At the harmonic transition-state theory on r²SCAN+rVV10//rev-vdW-DF2 level, the reaction Mo((CH3)3CN)2(N(CH3)2)2* → Mo((CH3)3CN)(N(CH3)2)2* + (CH3)3CN* on Mo(110) precovered with 4.6 H per nm² (1.75 nm² cell) (remark: the same calculation in rev-vdW-DF2 missed its lab check on clean surfaces' barriers; may be too fast, as any rise to the separated fragments isn't counted) shows a lg(k_fwd/s⁻¹) at 200 °C of 8.1, a lg(k_fwd/s⁻¹) at 300 °C of 9.0, a lg(k_fwd/s⁻¹) at 400 °C of 9.7 and a log10(sr) at 300 °C, with sr the reactive sticking coefficient without blocking by the layer of 0.0.

At the harmonic transition-state theory on rev-vdW-DF2 level, the reaction Ru(acac)(CO)2* → Ru(acac)(CO)* + CO* on Ru(0001) (acac: acetylacetonate) (remark: this method missed its lab check on barriers) shows a lg(k_fwd/s⁻¹) at 200 °C of 10.6, a lg(k_fwd/s⁻¹) at 300 °C of 11.3, a lg(k_fwd/s⁻¹) at 400 °C of 11.9 and a lg(k_rev/s⁻¹) at 300 °C, site-normalised, unit coverages of 10.6.